Simulation summary

crystal  symmetry  functional  lowest optical-branch frequency at the BZ center (negative for an imaginary mode) [cm⁻¹]
orthorhombic Ti3S  Cmcm  PBEsol  140.2
monoclinic Co2Hf3Ge4  C2/m  PBEsol  54.91
monoclinic Zr3Ga7  C2/m  PET-OMat-S (machine-learned potential)  72.07
rhombohedral OsTlO3  R-3  PBEsol  59.70
monoclinic Sc2BiSbTe6  Pm  PET-OMat-S+D3(BJ) (machine-learned potential)  45.03
tetragonal ScCrO4  I41/amd  PBEsol  98.16
rhombohedral Sc4IrCu2Zn  R-3m  PBEsol  81.48
rhombohedral Zr2PS2  R-3m  LDA  106.4